crystal; symmetry; case; theory; proportion of selenium p states at the bottom of the conduction band of a free-standing single layer [%]
BiInSe2; No. 11; orbitals: Bi In Se; r2SCAN+rVV10; 10